| Compound | Space group | Case | Theory | Result |
|---|---|---|---|---|
| monoclinic Fe1 P1 Se1 | P2_1/c | uniaxial [001] strain of -1.5% | GAM | calculated smallest direct gap 0.615 eV |
| cubic Ga1 Hf1 Ir2 | Fm-3m | - | HSE03 | volume 15.7 Å³ per atom |
| monoclinic Mg1 S2 V1 | C2/m | - | LDA | net moment 0.00 μB per atom |
| orthorhombic Br3 I1 K2 Mg1 | Immm | at a pressure of 1.5 GPa | HSE06 | calculated smallest direct gap 4.964 eV |
| rhombohedral Ba1 C2 Mg1 N4 | R-3m | - | LDA | calculated band gap 2.25 eV |
| MgZnAsH | R-3m | - | MACE-MPA-0 (machine-learned potential) | elastic constant C44 17.62 GPa; Poisson's ratio (Hill average) 0.347; longitudinal speed of sound in a polycrystal 4.322 km/s; transverse speed of sound in a polycrystal 2.093 km/s; elastic Debye temperature 278.9 K |
| chalcopyrite ZnSnP2 | I-42d | +1% equibiaxial strain in (110) | PBEsol+D3 | energy relative to the unstrained cell 2.280 meV/atom; mean in-plane stress, positive in tension 1.598 GPa |
| orthorhombic Mo1 Ru3 | Pmm2 | uniaxial [010] strain of +1% | PET-OMat-S (machine-learned potential) | energy relative to the unstrained cell 1.724 meV/atom; uniaxial stress, positive in tension 3.882 GPa |
| tetragonal Al1 Cs3 F6 | I4/mmm | - | HSE06 | onset of strong absorption (10 per μm) 9.138 eV; reflectance at 589 nm 3.770 %; refractive index at 589 nm 1.482; extinction coefficient at 589 nm 0.000; refractive index at 193 nm 1.573; extinction coefficient at 193 nm 0.000 |
| monoclinic Al1 S1 Te1 | P2_1/c | - | HSE06 | calculated band gap 0.00 eV |
| C10H8ClN3 | P-1 | - | r2SCAN+D3(BJ) | hole mass (harmonic mean over directions) 4.182 m_e |
| tetragonal F1 Nb1 O3 Tl2 | I4mm | uniaxial [100] strain of -1.5% | PBEsol | volume 16.5 Å³ per atom |
| tetragonal Cd5 Lu4 Sc1 | P4/mmm | - | PET-OMat-S (machine-learned potential) | lowest optical phonon at the zone centre (negative if imaginary) 39.96 cm⁻¹ |
| 6R-TaSe2 | R3m | - | OFR2 | density of states within about 0.2 eV of the Fermi level 0.632 states/eV per atom |
| orthorhombic Al5 Pd3 Ru3 Sn1 | Cmm2 | - | r2SCAN | lattice constant a 4.359 Å; lattice constant b 13.09 Å; lattice constant c 6.000 Å; density 8.501 g/cm³; mean distance to the nearest neighbour 2.587 Å; shortest distance from Al to its first shell of neighbours 2.546 Å |
| Co3AlCu2 | Amm2 | - | HSE06 | net moment 0.89 μB per atom |